WP (P63mc) by PBEsol => E_form 0.07 eV atom⁻¹
Ge3 S4 Sn1 (C2/m) by r2SCAN => E_form -0.20 eV atom⁻¹
B1 Nb1 Si1 Zr1 (R3m) by PET-OMat-S (machine-learned potential) => E_form -0.50 eV atom⁻¹
Ba2 Cu1 Hg1 O4 (P4/mmm) by PBEsol => E_form -1.68 eV atom⁻¹